Simulation summary

* Ti₃HBr₅ (Cm, No. 8): hybrid DFT (HSE06) computed min. direct gap 1.41 eV, computed fundamental gap including spin–orbit effects 1.13 eV